First-principles data

[PET-OMat-S (machine-learned potential)] hexagonal ordered NbS0.5Se1.5 (P-6m2), neutral vacancy on the S sublattice, 36-atom supercell, referenced to the pure elements (remark: doubtful: it includes the strain energy of another functional's geometry): formation enthalpy = 2.52 eV
[DFT-PBEsol] tetragonal intermetallic Sc4FeZn3(110) surface (P4/mmm), thickness t = 6.8 Å: total magnetic moment per atom = 0.05 Bohr magnetons per atom
[DFT-r2SCAN] In4S2Se3Te, neutral Te-on-S antisite (site 1 of 2) in a sheet, 20-atom cell (remark: doubtful): ionization potential = 5.94 eV
[DFT-PBEsol] orthorhombic gallium tantalum oxide GaTaO4(010) surface (Pna2_1), thickness t = 9.3 Å: ionization potential = 8.04 eV
[DFT-PBEsol] Mg5ZnIn2 (C2/m), Sn substituting for In, 1 in 8: electronic density of states near the Fermi level (within about 0.4 eV) = 0.377 states/eV per atom
[r²SCAN+D3(BJ)] triclinic SbSe11Cl6 (P1), two dopants in close proximity (remark: doubtful: the reference from which the result counts may be unsound): pair interaction energy (negative = attractive) = -0.206 eV
[DFT-PBEsol] monoclinic Cu2CdSnSeTe3 (Cm), Hg on the Cu site, 1-in-8 replacement: electronic density of states near the Fermi level (within about 0.4 eV) = 0.219 states/eV per atom
[DFT-r2SCAN] KIrS2 (R-3m), (11-20) surface, 3.7 Å film: surface energy = 0.69 J/m^2